DFT results

With optB86b-vdW, we obtain for the (11-20) surface of Y2CN2O2 (space group P-3m1) (3.7 Å film) an E_vac − E_CBM of 2.11 eV.
Calculations on the (100) surface of Li-Ca-Bi compound LiCaBi (space group Pnma) (11.5 Å film) with r2SCAN+D3(BJ)-ATM yield an E_vac − E_CBM of 2.74 eV.
With r2SCAN, we obtain for a neutral tin-on-sulfur antisite defect (Sn_S) (next to 3 Sn) in a sheet of Sn₂PtS₆ (tin platinum sulfide) (27-atom cell) (remark: doubtful) an E_vac − E_CBM of 5.49 eV.
Calculations on a (100)-oriented ordered CdS₀.₂Te₀.₈ surface (space group I4̄m2) (6.8 Å film) with HLE16 yield an E_vac − E_CBM of 4.60 eV.